DFT-LDA run on Zr2CrAg (P4/mmm, tetragonal) finished: V/N = 17.5 Å³/atom
rev-vdW-DF2 run on PbZrO3 (Pbam, orthorhombic) finished: average electron effective mass = 0.36 mₑ
MACE-MPA-0 (machine-learned potential) run on YCo2In (P6_3/mmc, hexagonal) finished: enthalpy of formation = -0.11 eV/atom
HSE06 hybrid DFT run on SnPbCd2Br4I4 (P-1, triclinic), +0.75% equibiaxial strain in (100) finished: calculated E_gap = 2.90 eV
r2SCAN+rVV10+SOC run on C16H11ClO (P1, triclinic) finished: calculated direct gap Eg,dir = 2.343 eV
MACE-MPA-0 (machine-learned potential) run on MgSc4Co5 (P4/mmm, tetragonal) finished: VRH shear modulus G = 52.51 GPa, polycrystalline Young's modulus (Hill) = 136.1 GPa, single-crystal elastic constant C11 = 204.4 GPa, single-crystal elastic constant C12 = 72.68 GPa, single-crystal elastic constant C13 = 68.22 GPa, single-crystal elastic constant C33 = 175.2 GPa
DFT (PBEsol) run on BaBiSbO6 (P312) finished: enthalpy of formation = -1.74 eV/atom
HSE06 hybrid DFT run on Lu2SiSe (R-3m, rhombohedral) finished: near-Fermi-level density of states (DOS, window half-width ≈ 0.2 eV) = 0.125 states/eV per atom, VRH shear modulus G = 49.42 GPa, polycrystalline Young's modulus (Hill) = 120.0 GPa, single-crystal elastic constant C11 = 129.0 GPa, single-crystal elastic constant C12 = 36.31 GPa, single-crystal elastic constant C13 = 42.42 GPa
r2SCAN+D4 run on InAl2C (P6_3/mmc, hexagonal) finished: near-Fermi-level density of states (DOS, window half-width ≈ 0.2 eV) = 0.117 states/eV per atom
vdW-DF-C09 run on Lu4Sc2RhO12 (P1, triclinic) finished: magnetic moment per atom = 0.16 μB/atom
HSE06 hybrid DFT run on CaTiPb2O6 (F-43m, cubic) finished: calculated direct gap Eg,dir = 3.557 eV, median optical transition energy E_med = 7.490 eV
PET-OMat-S (machine-learned potential) run on IrNi6AgAl8 (Cmmm, orthorhombic) finished: softest optical mode frequency at q = 0 (negative if unstable) = 56.38 1/cm
PET-OMat-S (machine-learned potential) run on La4PdIrSn8 (Cm, monoclinic) finished: enthalpy of formation = -0.72 eV/atom
DFT-LDA run on Sc5Co4In (P4/mmm, tetragonal) (remark: doubtful) finished: bulk elastic modulus = 119 GPa
r2SCAN meta-GGA run on Au4In3Sb3 (P3m1, trigonal) finished: V/N = 24.2 Å³/atom
DFT (PBEsol) run on full-Heusler MnRu2Sb finished: length of lattice vector a = 6.161 Å, D_calc = 10.76 g cm⁻³, mean nearest-neighbour distance = 2.668 Å [experiment: a = 6.2 Å (L2_1)]